Calculated properties

When the (101) surface of tetragonal Co2ZnGa (I4/mmm) (terminated by a half layer of Co, with Ga beneath) is calculated with DFT (r2SCAN), the electron work function is 4.53 eV.

We ran hybrid DFT (HSE06) on YHI2 (R3m) and found that its calculated band gap of the monolayer is 4.16 eV.